Ga5P2As3 [R3m], +2.25% uniaxial strain along [11-20], other dimensions held
functional: PBEsol
hole mass (harmonic mean over directions): 0.112 m_e
energy relative to the unstrained cell: 4.495 meV/atom
uniaxial stress, positive in tension: 3.066 GPa

InAlN2 [R3m], +1.6% uniaxial strain along [0001]
functional: PET-OMAD-S (machine-learned potential)
energy relative to the unstrained cell: 2.987 meV/atom
uniaxial stress, positive in tension: 4.674 GPa

GeSi5 [Imm2], +3% uniaxial strain along [001]
functional: GW (G0W0 from PBE)
calculated band gap: 0.85 eV

ordered Mg0.25Cd0.75Te [Cm], -1.2% biaxial strain in the (010) plane
functional: LDA
volume: 33.1 Å³/atom